DFT results

crystal  functional  remark  result
a-Co0.65B0.3Fe0.05  r2SCAN  a learned potential made the glass  density 8.02 g/cm³
a-Se0.63Ge0.22Si0.15  a learned potential  -  density 3.735 g/cm³; number density 32.161 atoms/nm³; mean coordination 2.727